Simulation summary

[r2SCAN] Nb2CoIrGe2 [Pm]: energy above hull = 28 meV/atom, cohesive energy = 6.00 eV/atom, density = 9.72 g/cm³, formation energy with spin-orbit coupling = -0.591 eV/atom